{"formula": "O vacancy beside 2 La dopants that replace 2 Hf near the m-HfO2(001)/amorphous SiO2 interface", "case": "z = 0.7 Å into m-HfO2, with z = 0 at interface 1", "xc": "TASK", "remark": "one site in one model; one charge is only metastable; involves a charge at which the stack's own anions bond to each other; the same calculation in HSE06 missed its lab check", "(+2/+1) charge transition level above the VBM of monoclinic HfO2 [eV]": -0.24, "(+2/0) charge transition level above the VBM of monoclinic HfO2 [eV]": -0.51}